* InGaSeTe (space group No. 160), isolated sheet, 2 ML: rev-vdW-DF2 (remark: doubtful: the cell isn't fully relaxed) ionization energy 4.33 eV
* O3-type sodium chromium disulfide(11-20) slab, 7.1 Å thick film: PBEsol maximum local spin moment 2.917 Bohr magnetons
* WMoSe2Te2 (space group No. 8), isolated sheet, number of layers: 1: rev-vdW-DF2 average nearest-neighbor distance ⟨dNN⟩ 2.602 Å, thickness excluding van der Waals radii 3.785 Å, unit cell dimension a 3.413 Å, unit-cell edge length b 5.888 Å
* Cs2AgTaS4 (space group No. 70): HSE06@PBE calculated band gap 3.67 eV
* AlNbN2Br2 (space group Pm), sheet, 1 layer: r2SCAN (remark: doubtful) EA 4.32 eV
* BiSbSe3 (space group No. 160), isolated sheet, 3 ML: rev-vdW-DF2 (remark: doubtful) ionization energy 5.52 eV
* ZrTaN2(11-20) slab (space group No. 187), 7.7 Å thick film: PET-OMAD-S (machine-learned potential) surface formation energy 2.60 J/m^2
* antifluorite lithium selenide (space group No. 225), Cl_Se defect, substitution level 1/16: HSE06 (remark: doubtful) M_tot per cell 0.000 Bohr magnetons, maximum local spin moment 0.000 Bohr magnetons